Computed values

With DFT (r2SCAN), we obtain for Zr₂Co₃Si₅ (101) (space group Ibam) a work function of 4.40 eV.
With r2SCAN+rVV10, we obtain for the (10-1) surface of NiGeSb (space group P21/c) (no spin) a work function of 4.65 eV.
With DFT (r2SCAN), we obtain for Ni₄Si (151) (space group Cmmm) a work function of 5.00 eV.
With RPBE, we obtain for the (111) facet of NiGe₂ (nickel digermanide) (space group Cmce) (spin-unpolarized) a work function of 4.48 eV.
With DFT (r2SCAN), we obtain for L12 TaIr₃ (211) a work function of 4.82 eV.
With r2SCAN+D4, we obtain for the (110) surface of Ta3S2 (space group I4/mmm) a work function of 3.96 eV.
With DFT (r2SCAN), we obtain for the (114) surface of Ca3Au3In (space group Cmcm) a work function of 3.30 eV.
Calculations on the (221) surface of ZrZn2In (space group P4/mmm) with DFT (r2SCAN) yield a work function of 4.11 eV.
Calculations on Y₅Ge₃C (0001) (space group P6₃/mcm) with r2SCAN+rVV10 yield a work function of 2.55 eV.
Calculations on the (111) surface of Cu (space group Fm-3m) with r2SCAN+rVV10 yield a work function of 4.95 eV. In the lab, the (111) surface of Cu (Fm-3m) shows a work function of 4.85 eV ((111) face).
Calculations on the (103) surface of MnIrAl2 (space group P4/mmm) with DFT (r2SCAN) yield a work function of 4.25 eV.
With DFT (r2SCAN), we obtain for Mg₄Ag₂Ga₅ (203) (space group P2/m) a work function of 4.14 eV.